Computed values

1. TaAl(101̄0) surface [P6₃/mmc], 12.6 Å thin film: DFT (r2SCAN) surface formation energy 2.08 J/m2
2. SrGa5 [P6/mmm]: DFT-PBEsol bulk modulus K 48 GPa
3. D019 WCo₃ [P6₃/mmc], point defect Au(Co), 1 out of 18: r2SCAN+rVV10 density of states within about 0.4 eV of the Fermi energy 0.610 states/eV per atom, DOS spin polarization near EF -0.27 %, total magnetic moment per cell 11.14 Bohr magnetons, highest spin magnetic moment among all atomic sites 1.038 Bohr magnetons
4. AsP3Te6 [Cm]: r2SCAN+D3(BJ) bulk modulus K 27 GPa
5. Ti₂NbRu₆Al₃ [P3̄m1]: PET-MAD-S 1.6 (machine-learned potential) lowest optical-branch frequency at the BZ center (negative for an imaginary mode) 104.5 cm^-1
6. Pt₃Ag₂ [R3̄m]: hybrid DFT (HSE06) (remark: doubtful: it includes the strain energy of another functional's geometry) ΔEf -0.05 eV atom⁻¹
7. Cs2TlSb [Imm2]: DFT (r2SCAN) calculated energy gap 0.30 eV
8. LaPdCuSn2 [P21/m]: AM05 (remark: doubtful: it includes the strain energy of another functional's geometry) ΔEf -0.62 eV atom⁻¹
9. LaPbO [P4/nmm]: hybrid DFT (HSE06) (remark: doubtful) density of states within about 0.4 eV of the Fermi energy 0.208 states/eV per atom
10. BaCu [R3̄m], point defect La(Ba), 1 out of 14: hybrid DFT (HSE06) substitution energy 0.20 eV
11. CuIrIn4 [P4/mmm]: DFT (LDA) calculated energy gap 0.00 eV
12. MgAs₂P₂ [P2₁/c]: evGW0@r2SCAN calculated energy gap 0.85 eV
13. Pb₆SSe₃Te₂ [Pmm2], point defect Au(Pb) (site 1 of 6), 1 out of 24: DFT-PBEsol (remark: doubtful) substitution energy 1.56 eV
14. Co₇B₃ [P6₃mc]: DFT-PBEsol density of states within about 0.4 eV of the Fermi energy 1.007 states/eV per atom, DOS spin polarization near EF -54.45 %, highest spin magnetic moment among all atomic sites 1.181 Bohr magnetons
15. Ga₃Al₄P₆Sb [R3m], neutral point defect V(P) (site 2 of 6), 42-atom cell, chemical potentials of the pure elements: DFT (r2SCAN) energy of formation 4.45 eV
16. LaNiGa₃ [I4̄m2]: TM density of states within about 0.2 eV of the Fermi energy 0.510 states/eV per atom
17. ZrS₃ [P2₁/m], point defect In(Zr), 1 out of 8: M05 calculated largest eigenvalue gap in the neighborhood of the Fermi level 1.269 eV, total magnetic moment per cell 1 Bohr magnetons, highest spin magnetic moment among all atomic sites 0.162 Bohr magnetons [observed: undoped ZrS3 (ZrSe3 type, P21/m): optical gap = 2.08 eV (single crystal, indirect exciton gap, E perpendicular to b, optical absorption)]
18. Cs₂BeO₂ [C2/m]: SG4 hole effective mass (harmonic mean over directions) 4.413 m_e
19. La₅RuSn₂(010) surface [Pbam], 12.5 Å thin film: DFT (r2SCAN) density of states within about 0.2 eV of the Fermi energy 0.928 states/eV per atom
20. BeZnTeS [Cm]: PET-MAD-S 1.6 (machine-learned potential) ΔEf -0.74 eV atom⁻¹
21. MgCu₂In [Fm3̄m]: DFT-PBEsol (remark: without LO-TO splitting) highest optical phonon frequency at Γ 250 cm^-1
22. KYTe2 [R-3m]: hybrid DFT (HSE06) calculated Eg^dir 3.046 eV
23. RbNiInCl₆ [P312], neutral point defect Inᵢ, 27-atom cell, chemical potentials of the pure elements: DFT-PBEsol energy of formation 0.54 eV
24. Cs2CuBrCl6 [I4/mmm]: DFT-PBEsol (remark: doubtful) hole effective mass (harmonic mean over directions) 0.463 m_e